Relaxed structures from a DFT study of Ti on Hf's site next to interstitial H in HfO2 (Pca21)

They can include metastable forms, forms that only their symmetry keeps from distorting, and reference structures, such as a clean host or a free molecule. Many lattices were held, and may come from another functional. Learned potentials proposed many of the starting structures, and made any amorphous part.

A supercell with the defect (1 H, 31 Hf, 64 O and 1 Ti atoms, net moment 1 μB), relaxed in r2SCAN:
97
Lattice="10.4922 0 0 0 5.0301 10.1176 5.2461 -10.0602 0" pbc="T T T"
Hf 5.42 -8.893 -0.001
Hf 10.655 -8.9 0.008
Hf 8.048 -6.208 0.007
Hf 8.041 -1.168 0.004
O 11.882 -5.251 1.242
O 6.643 -5.23 1.261
O 4.019 -4.845 1.259
O 9.27 -4.835 1.273
O 1.398 -0.205 1.255
O 6.643 -0.199 1.263
O 4.017 0.181 1.274
O 9.269 0.2 1.261
O 5.943 -7.901 1.821
O 11.181 -7.906 1.834
O 8.565 -7.194 1.835
O 13.809 -7.19 1.823
O 5.94 -2.876 1.831
O 11.199 -2.881 1.85
O 3.321 -2.182 1.808
O 8.575 -2.161 1.826
Hf 12.948 -3.904 2.434
Hf 5.077 -6.217 2.539
Hf 10.311 -6.209 2.542
Hf 7.693 -3.858 2.523
Hf 10.336 -1.157 2.53
Hf 2.453 1.144 2.547
Hf 7.693 1.162 2.523
Hf 5.052 -1.184 2.563
O 6.455 -5.217 3.793
O 11.705 -5.172 3.783
O 3.809 -4.81 3.796
O 9.071 -4.835 3.805
O 1.229 -0.18 3.777
O 6.484 -0.202 3.792
O 3.874 0.218 3.805
O 9.098 0.192 3.791
O 12.411 -7.894 4.34
O 7.172 -7.89 4.35
O 9.805 -7.169 4.376
O 15.043 -7.188 4.357
O 7.192 -2.863 4.353
O 12.486 -2.844 4.417
O 4.534 -2.159 4.371
O 9.844 -2.161 4.359
H 13.258 -3.31 4.777
Hf 8.028 -6.208 5.071
Hf 13.287 -6.219 5.062
Hf 10.607 -3.883 5.088
Hf 5.442 -3.835 5.061
Hf 8.052 -1.161 5.059
Ti 2.878 -1.033 5.144
Hf 10.689 1.147 5.058
Hf 5.415 1.164 5.051
O 6.647 -5.213 6.325
O 11.899 -5.211 6.31
O 9.264 -4.837 6.333
O 14.509 -4.806 6.312
O 6.645 -0.194 6.313
O 11.884 -0.193 6.331
O 9.266 0.203 6.322
O 4.02 0.252 6.351
O 5.949 -2.861 6.886
O 11.172 -2.89 6.904
O 8.572 -2.162 6.874
O 3.306 -2.127 6.882
O 0.7 2.176 6.881
O 5.953 2.167 6.881
O 3.31 2.886 6.901
O 8.564 2.88 6.883
Hf 10.323 -6.21 7.596
Hf 15.563 -6.189 7.581
Hf 7.695 -3.851 7.599
Hf 12.94 -3.839 7.601
Hf 5.059 -1.162 7.576
Hf 10.333 -1.168 7.58
Hf 2.442 1.165 7.584
Hf 7.697 1.167 7.589
O 6.468 -5.227 8.849
O 6.471 -0.197 8.845
O 11.716 -5.228 8.851
O 9.092 -4.833 8.858
O 14.337 -4.833 8.85
O 11.713 -0.197 8.852
O 3.846 0.195 8.86
O 9.094 0.196 8.855
O 7.174 -2.872 9.417
O 12.415 -2.88 9.424
O 4.549 -2.167 9.401
O 9.798 -2.162 9.418
O 1.924 2.147 9.435
O 7.175 2.157 9.417
O 4.554 2.866 9.408
O 9.798 2.873 9.408
Hf 13.293 -1.186 10.102
Hf 5.426 1.167 10.115
Hf 10.652 1.169 10.112
Hf 2.798 3.854 10.115

A supercell with the defect (1 H, 31 Hf, 64 O and 1 Ti atoms, net moment 1 μB), relaxed in HSE06:
97
Lattice="10.4922 0 0 0 5.0301 10.1176 5.2461 -10.0602 0" pbc="T T T"
Hf 5.421 -8.889 0.007
Hf 10.654 -8.897 0.015
Hf 8.049 -6.211 0.016
Hf 5.426 -3.859 0.006
Hf 10.652 -3.857 0.001
Hf 2.798 -1.18 0.005
Hf 8.041 -1.171 0.01
O 11.895 -5.241 1.243
O 6.655 -5.219 1.264
O 4.028 -4.852 1.265
O 9.282 -4.844 1.277
O 1.409 -0.195 1.258
O 6.656 -0.187 1.265
O 4.028 0.171 1.277
O 9.28 0.191 1.265
O 5.951 -7.889 1.809
O 11.188 -7.895 1.822
O 8.572 -7.204 1.825
O 13.817 -7.2 1.812
O 5.949 -2.864 1.82
O 11.208 -2.87 1.838
O 3.33 -2.193 1.798
O 8.582 -2.172 1.812
Hf 12.948 -3.904 2.437
Hf 5.076 -6.221 2.546
Hf 10.309 -6.213 2.55
Hf 7.693 -3.854 2.531
Hf 10.334 -1.159 2.535
Hf 7.691 1.167 2.53
Hf 5.051 -1.187 2.572
Hf 2.452 1.147 2.556
O 6.441 -5.205 3.796
O 11.688 -5.16 3.783
O 3.792 -4.819 3.801
O 9.058 -4.845 3.81
O 1.207 -0.16 3.774
O 6.47 -0.191 3.796
O 3.862 0.207 3.809
O 9.081 0.181 3.794
O 7.163 -7.878 4.339
O 12.4 -7.88 4.327
O 15.033 -7.198 4.345
O 7.185 -2.853 4.342
O 9.837 -2.171 4.347
O 9.794 -7.18 4.365
O 12.485 -2.842 4.411
O 4.531 -2.17 4.362
H 13.249 -3.315 4.768
Hf 8.027 -6.213 5.079
Hf 13.287 -6.223 5.071
Hf 10.604 -3.881 5.096
Hf 5.443 -3.831 5.071
Hf 8.051 -1.164 5.067
Hf 5.413 1.168 5.058
Hf 10.687 1.152 5.066
Ti 2.885 -1.044 5.159
O 6.66 -5.203 6.33
O 11.911 -5.201 6.311
O 9.277 -4.848 6.338
O 14.523 -4.817 6.316
O 6.657 -0.183 6.317
O 11.897 -0.182 6.333
O 9.278 0.192 6.326
O 4.033 0.238 6.355
O 5.96 -2.85 6.876
O 11.181 -2.881 6.894
O 8.583 -2.175 6.86
O 3.317 -2.137 6.883
O 0.71 2.187 6.87
O 5.963 2.177 6.869
O 3.319 2.874 6.89
O 8.573 2.869 6.872
Hf 10.324 -6.216 7.604
Hf 15.564 -6.193 7.589
Hf 7.697 -3.848 7.608
Hf 12.941 -3.836 7.607
Hf 5.062 -1.166 7.588
Hf 10.335 -1.172 7.585
Hf 2.444 1.168 7.592
Hf 7.697 1.171 7.596
O 6.46 -0.185 8.85
O 6.458 -5.217 8.852
O 11.704 -5.219 8.853
O 9.082 -4.844 8.862
O 14.326 -4.843 8.854
O 11.702 -0.187 8.854
O 3.835 0.184 8.864
O 9.084 0.186 8.859
O 7.167 -2.861 9.405
O 12.407 -2.87 9.413
O 4.543 -2.176 9.395
O 9.79 -2.172 9.406
O 1.916 2.157 9.425
O 7.166 2.169 9.405
O 4.545 2.855 9.396
O 9.79 2.862 9.397
Hf 13.294 -1.191 10.108

A supercell with the defect (1 H, 31 Hf, 64 O and 1 Ti atoms, net moment 1 μB), relaxed in PBEsol:
97
Lattice="10.4922 0 0 0 5.0301 10.1176 5.2461 -10.0602 0" pbc="T T T"
Hf 10.656 -8.901 0.006
Hf 8.048 -6.208 0.006
Hf 8.042 -1.168 0.001
O 11.88 -5.253 1.247
O 6.642 -5.232 1.265
O 4.018 -4.845 1.264
O 9.269 -4.834 1.278
O 1.397 -0.206 1.26
O 6.641 -0.202 1.268
O 4.016 0.182 1.28
O 9.267 0.201 1.266
O 5.944 -7.902 1.817
O 11.183 -7.907 1.831
O 8.565 -7.193 1.834
O 13.81 -7.189 1.82
O 5.939 -2.878 1.83
O 11.199 -2.881 1.847
O 3.322 -2.182 1.805
O 8.576 -2.16 1.824
Hf 12.945 -3.904 2.434
Hf 5.077 -6.218 2.538
Hf 10.31 -6.208 2.541
Hf 7.692 -3.859 2.521
Hf 10.336 -1.155 2.528
Hf 2.451 1.143 2.547
Hf 7.691 1.161 2.521
Hf 5.051 -1.184 2.561
O 6.457 -5.217 3.798
O 11.708 -5.172 3.79
O 3.809 -4.805 3.802
O 9.073 -4.833 3.81
O 1.238 -0.189 3.787
O 6.485 -0.204 3.797
O 3.874 0.216 3.813
O 9.102 0.195 3.795
O 7.17 -7.89 4.345
O 12.41 -7.895 4.338
O 7.189 -2.862 4.349
O 9.804 -7.169 4.373
O 15.042 -7.187 4.355
O 12.49 -2.839 4.419
O 4.523 -2.155 4.374
O 9.843 -2.159 4.357
H 13.288 -3.307 4.766
Hf 5.417 1.163 5.05
Hf 8.029 -6.207 5.069
Hf 13.288 -6.217 5.061
Hf 10.611 -3.881 5.088
Hf 5.443 -3.834 5.059
Hf 8.055 -1.16 5.057
Ti 2.881 -1.026 5.142
Hf 10.692 1.145 5.056
O 6.645 -5.213 6.329
O 11.898 -5.212 6.317
O 9.263 -4.835 6.338
O 14.509 -4.805 6.317
O 6.642 -0.195 6.317
O 11.882 -0.204 6.335
O 9.265 0.205 6.327
O 4.014 0.259 6.356
O 5.949 -2.862 6.883
O 11.17 -2.893 6.905
O 8.572 -2.161 6.871
O 3.304 -2.124 6.865
O 0.701 2.174 6.874
O 5.953 2.165 6.879
O 3.309 2.889 6.899
O 8.563 2.881 6.882
Hf 10.321 -6.209 7.593
Hf 15.561 -6.189 7.579
Hf 7.694 -3.852 7.598
Hf 12.939 -3.837 7.598
Hf 5.055 -1.161 7.57
Hf 10.33 -1.168 7.58
Hf 2.439 1.162 7.579
Hf 7.695 1.166 7.587
O 6.47 -0.199 8.849
O 6.469 -5.23 8.854
O 11.717 -5.23 8.856
O 9.093 -4.832 8.863
O 14.337 -4.832 8.855
O 11.714 -0.197 8.857
O 3.847 0.196 8.863
O 9.094 0.197 8.86
O 7.172 -2.874 9.414
O 12.414 -2.88 9.42
O 4.545 -2.168 9.393
O 9.796 -2.162 9.417
O 1.923 2.146 9.432
O 7.174 2.155 9.415
O 4.553 2.867 9.405
O 9.796 2.873 9.405
Hf 5.42 -3.864 10.114
Hf 13.294 -1.184 10.1
Hf 5.426 1.165 10.113
Hf 10.653 1.169 10.111
Hf 2.799 3.853 10.113

A supercell with the defect (1 H, 31 Hf, 64 O and 1 Ti atoms, net moment 1 μB), relaxed in RPBE:
97
Lattice="10.4922 0 0 0 5.0301 10.1176 5.2461 -10.0602 0" pbc="T T T"
O 11.865 -5.268 1.237
O 4.006 -4.833 1.249
O 1.383 -0.22 1.249
O 6.627 -5.248 1.254
O 9.254 -4.82 1.265
O 6.625 -0.219 1.259
O 4.001 0.196 1.265
O 9.253 0.214 1.254
O 5.927 -7.921 1.84
O 13.793 -7.17 1.844
O 3.305 -2.163 1.825
O 8.56 -2.141 1.846
O 11.165 -7.927 1.854
O 8.549 -7.175 1.855
O 5.921 -2.897 1.852
O 11.18 -2.899 1.867
Hf 12.945 -3.903 2.425
Hf 5.077 -6.215 2.529
Hf 10.311 -6.206 2.533
Hf 7.692 -3.86 2.512
Hf 10.338 -1.155 2.521
Hf 2.453 1.142 2.536
Hf 7.692 1.158 2.512
Hf 5.051 -1.18 2.552
O 6.472 -5.231 3.786
O 11.726 -5.185 3.78
O 3.827 -4.789 3.788
O 9.088 -4.819 3.796
O 1.259 -0.211 3.781
O 6.502 -0.219 3.786
O 3.891 0.236 3.795
O 9.12 0.211 3.784
O 15.061 -7.167 4.378
O 9.824 -7.147 4.397
O 7.206 -2.88 4.371
O 12.495 -2.846 4.429
O 4.538 -2.131 4.395
O 9.857 -2.141 4.379
O 7.183 2.147 4.358
O 1.942 2.153 4.365
H 13.273 -3.318 4.784
Hf 5.44 -3.833 5.048
Hf 8.055 -1.157 5.048
Hf 10.694 1.143 5.047
Hf 5.418 1.163 5.04
Hf 8.028 -6.204 5.059
Hf 13.288 -6.214 5.051
Hf 10.609 -3.884 5.077
Ti 2.87 -1.021 5.125
O 6.627 -5.228 6.317
O 11.881 -5.227 6.306
O 9.245 -4.82 6.325
O 14.49 -4.787 6.303
O 6.628 -0.209 6.306
O 11.869 -0.215 6.323
O 9.251 0.22 6.315
O 4.001 0.268 6.337
O 5.93 -2.881 6.903
O 11.154 -2.91 6.923
O 3.285 -2.107 6.897
O 8.554 -2.142 6.894
O 5.937 2.146 6.901
O 0.683 2.155 6.897
O 3.292 2.906 6.92
O 8.546 2.9 6.901
Hf 10.322 -6.206 7.583
Hf 15.561 -6.187 7.568
Hf 7.692 -3.854 7.589
Hf 12.94 -3.839 7.592
Hf 5.054 -1.159 7.56
Hf 10.331 -1.167 7.571
Hf 2.44 1.161 7.572
Hf 7.697 1.164 7.578
O 6.484 -5.246 8.842
O 11.732 -5.246 8.845
O 9.108 -4.818 8.849
O 14.353 -4.818 8.843
O 6.487 -0.216 8.837
O 11.73 -0.213 8.846
O 3.864 0.212 8.849
O 9.11 0.21 8.847
O 7.19 -2.893 9.436
O 12.432 -2.901 9.446
O 4.564 -2.149 9.416
O 9.815 -2.144 9.438
O 7.194 2.135 9.438
O 4.571 2.885 9.425
O 9.813 2.89 9.425
O 1.942 2.126 9.455
Hf 5.42 -3.866 10.106
Hf 10.656 -3.874 10.115
Hf 8.048 -1.175 10.114
Hf 13.295 -1.182 10.091
Hf 5.427 1.163 10.103
Hf 10.653 1.166 10.102
Hf 2.8 3.855 10.103
Hf 8.042 3.864 10.111
